DFT results

PBE0-1/3 run on MgCdZn4Te6 (P3m1) finished: theoretical band gap = 3.07 eV
PET-OMat-S (machine-learned potential) run on Cu3PtZn (C2/c) finished: formation energy = -0.19 eV per atom
HSE06@PBE run on ordered Sn0.625Ge0.375O (P4mm), biaxial ε∥ = -1.2%, (001) plane finished: theoretical smallest direct gap = 2.139 eV
PBEsol run on MgLa2Co2 (Cmmm), FM finished: volume = 22.8 Å³ per atom
PBEsol run on CdSc4P4Se (R3m) finished: hole mass (harmonic mean over directions) = 2.243 m_e
LDA run on GeBi2Se2Te2 (R-3m) finished: bulk modulus = 54 GPa
PBEsol run on Sr3CaAg8 (C2), at 1 GPa finished: density of states within about 0.4 eV of the Fermi level = 0.386 states/eV per atom
HSE06+BSE run on NiPbH6 (R-3m), biaxial ε∥ = -1.2%, (10-10) plane finished: refractive index at 589 nm with excitons = 3.374
LDA run on AuAgSn4 (P4/mmm) (remark: doubtful: it includes the strain energy of another functional's geometry) finished: formation energy = 0.00 eV per atom
PBEsol run on Ca2Mg5Si3 (P4mm) finished: volume = 22.3 Å³ per atom
RPA@PBEsol run on Fe3As (Pm-3n) (remark: doubtful: it includes the strain energy of another functional's geometry) finished: energy relative to the Pm-3m structure = -12.23 meV/atom
HSE06 run on CaAg2SnS4 (I222) finished: formation energy = -0.76 eV per atom
HSE06 run on ordered GaAs0.4Sb0.6 (I-4m2) finished: theoretical smallest direct gap = 0.773 eV
PET-OMat-S (machine-learned potential) run on Mn3Fe3Co2Pd2 (P4mm) finished: elastic constant C44 = 95.77 GPa, Poisson's ratio (Hill average) = 0.354, longitudinal speed of sound in a polycrystal = 5.235 km/s, transverse speed of sound in a polycrystal = 2.492 km/s, elastic Debye temperature = 357.3 K
PET-MAD-S 1.6 (machine-learned potential) run on La6CuAgAl6Si4 (P-62m) finished: volume = 22.6 Å³ per atom
r²SCAN run on Co2PtFe4 (I4mm) finished: volume = 12.1 Å³ per atom